[r2SCAN meta-GGA] YNiGe₂ (Cmcm): atomic volume = 17.6 Å³ per atom
[r2SCAN meta-GGA] CaCu₂O₂ (P4₁2₁2): atomic volume = 14.0 Å³ per atom